Computed values

rev-vdW-DF2 predicts that an antiparallel bilayer of PtSe2 on SnS2 in AbC BaC stacking (sites lettered from the bottom, anions in capitals, strained to a common lattice) (remark: not checked against measurements) has an electrostatic potential step (vacuum above minus below) of -101.7 mV, an interlayer shear mode of rigid layers of 16.7 cm-1 and an interlayer breathing mode of rigid layers of 27.1 cm-1.
PBE0-D3(BJ)//ωB97X-D3(BJ) predicts that the gas-phase dissociative electron attachment e⁻ + NHiPr → MeCH=NH + CH3⁻ (parent molecule: isopropylaminyl radical) (remark: not checked against measurements) has a thermochemical threshold energy at 0 K of 0.90 eV.
r2SCAN gives an O atom (bonded to 3 In and 1 Ga; 3.62 Å from the defect) at an O vacancy holding two H (charge +2; as one H on metal and a hydroxyl; the missing O was bonded to 2 In and 1 Ga; nearest metals Ga at 1.9 Å, In at 2.3 Å, In at 2.3 Å, Ga at 3.6 Å and In at 3.7 Å) in amorphous In-Ga-O with In:Ga = 1:1 (remark: such values missed their lab check; a learned potential made the glass) a quadrupole coupling C_Q of ¹⁷O of 2.27 MHz and a field-gradient asymmetry η of 0.55.
PBEsol gives Si lattice sites left vacant at random in RuSi in No. 221 (12% of Si sites, equivalent to 6.1 per 100 total lattice sites) a density of 8.67 g/cm³ and a volume change from the perfect crystal with as many sites (uncertain by 0.5 points or more) of -2.7 %.
r²SCAN+rVV10//rev-vdW-DF2 predicts that the reaction Al(CH3CH(CH2)CH3)2* → Al(CH3CH(CH2)CH3)* + CH3CH(CH2)CH3* on Al-terminated θ-CuAl2(001) (remark: the same calculation in rev-vdW-DF2 missed its lab check) has an activation barrier from the adsorbed reactant of 0.08 eV.
RPBE//r²SCAN+rVV10 gives the reaction C2H3O2* + NH3 → AcOH + NH2* at a full inhibitor layer of acetic acid (bound by AcOH → C2H3O2* + ½ H2; 7.6 per nm²) on bare Ru(0001) (1.57 nm² cell) (remark: r2SCAN+rVV10 missed its lab check on layers' densities and losses) a transition-state energy (relative to the separated reactants) of 2.16 eV, a reaction energy (from the separated reactants to the adsorbed products) of 2.00 eV, a reaction energy (from the separated reactants to the separated products) of 0.29 eV and a desorption energy of the gaseous product of -1.71 eV.
r2SCAN predicts that an O vacancy with added NH near the interface of amorphous Al2O3 on amorphous InGaZnO4 (0.4 Å into the amorphous Al2O3 from interface 2) (remark: one site in one model; includes a wider rearrangement of the stack; an unsure charge correction; a lower structure may be missing; the passivant doesn't stay bonded at the defect; not checked against measurements) has a binding energy (positive if bound) relative to a free NH radical (Fermi level at the VBM of amorphous InGaZnO4) of 1.25 eV.
HSE06 on r²SCAN geometries gives an O atom (bonded to 1 In, 1 Ga and 1 Zn; 2.99 Å from the defect) at interstitial H (charge -1; as a hydroxyl; nearest metals Zn at 2.2 Å, Zn at 2.4 Å, In at 2.8 Å, Ga at 2.9 Å and Zn at 3.1 Å) in amorphous InGaZnO4 (remark: such values missed their lab check; a learned potential made the glass; metals trap two of the electrons, and in HSE06 such forms are almost never as stable as charge +1; includes a lasting rearrangement of the glass) a quadrupole coupling C_Q of ¹⁷O of 4.34 MHz.